Compound, Symmetry, Theory, Remark, ΔH_mix relative to HfZrPt2S8 (P2/m) and HfTiPt2S8 (P2/m) [meV per atom]
Hf2ZrTiPt4S16, C2/m, optB88-vdW, doubtful: it includes the strain energy of another functional's geometry, -0.483